Calculated properties

| Crystal | Case | Functional | Remark | Result |
|---|---|---|---|---|
| aqueous [Sn(C6H4O2)(OH)3(H2O)]⁻ | octahedral, singlet, ligand bound by 2 phenolic O; ligand, in any protonation state: catecholate | ωB97M-V/SMD//B3LYP-D4 with 12 explicit outer waters | - | sum of IAO charges on the outer-shell water molecules -0.35 e |
| the reaction CH2CH(CH2)O* → CH2CH(CH)O* + H* on Ir(100) | - | r2SCAN+rVV10//rev-vdW-DF2 | not checked against measurements | ΔE_r (each adsorbed species calculated separately) -0.17 eV |